Computed values

## low-density a-InGaZnO4 model with ρ = 4.75 g·cm⁻³, H atom (neighbours Ga at 1.63 Å (which has 3 O), In at 2.15 Å (4 O); nearest O at 2.79 and 2.80 Å) at an O vacancy holding one H (charge +1; as H on metal; the missing O was bonded to 2 In and 1 Ga; nearest metals Ga at 1.8 Å, In at 2.3 Å, In at 2.7 Å, Zn at 3.2 Å and In at 3.5 Å)
DFT (r2SCAN) results
remark: such values missed their lab check, which had only other elements; a learned potential made the glass
electric quadrupole coupling constant C_Q of the ²H nucleus: 0.065 MHz
asymmetry parameter η of the electric field gradient tensor: 0.24